DFT results

- SrLi2I4 (space group C2/m, No. 12): HSE06 theoretical energy band gap 5.0 eV
- AgSb5O13 (space group Cmcm, No. 63): HSE06 theoretical energy band gap 2.1 eV
- Sr3C3Te (space group P-6m2, No. 187): HSE06 theoretical energy band gap 1.7 eV
- sarcopside-type Fe3P2O8: HSE06 theoretical energy band gap 3.9 eV
- K4FrCl5 (space group Immm, No. 71): r2SCAN+rVV10 theoretical energy band gap 5.1 eV
- Pt8Nb (space group I4/mmm, No. 139): r2SCAN theoretical energy band gap 0.0 eV
- Li3BiI6 (space group C2): HSE06 theoretical energy band gap 3.3 eV
- PdSr2K3O6 (space group C2/m, No. 12): HSE06 theoretical energy band gap 0.6 eV
- LiPb2OsO6 (space group P21/c): HSE06 theoretical energy band gap 0.0 eV
- Sn2InBa3O9 (space group P-3m1, No. 164): HSE06 theoretical energy band gap 0.0 eV
- In3K2Cl8 (space group C2/m, No. 12): r2SCAN+rVV10 theoretical energy band gap 0.0 eV
- Ba2MgAu4Ge3 (space group P-4m2): r2SCAN theoretical energy band gap 0.0 eV
- In2Ti4BN (space group P-3m1, No. 164): r2SCAN theoretical energy band gap 0.0 eV
- Fe2Ni5Cu (space group I4/mmm): r2SCAN theoretical energy band gap 0.0 eV
- Pd5SbSe (space group P4/mmm): r2SCAN theoretical energy band gap 0.0 eV
- AlSc (space group Pbam, No. 55): r2SCAN theoretical energy band gap 0.0 eV
- Nb4MoSn2Si (space group I4/mcm): r2SCAN theoretical energy band gap 0.0 eV
- C18H28N4O8 (space group P-1): HSE06 theoretical energy band gap 6.1 eV
- Pt2Mg5 (space group Ibam, No. 72): r2SCAN theoretical energy band gap 0.0 eV
- CdRb2Cl4 (space group I4/mmm, No. 139): HSE06 theoretical energy band gap 4.6 eV
- Cs2Co3N24 (space group P21/c, No. 14): HSE06 theoretical energy band gap 3.6 eV
- TlAg2MnS4 (space group I-42m): r2SCAN theoretical energy band gap 0.0 eV
- KRbAs2O6 (space group C2/c, No. 15): HSE06 theoretical energy band gap 5.3 eV
- CuRuBa2N (space group P4/mmm, No. 123): r2SCAN+rVV10 theoretical energy band gap 0.0 eV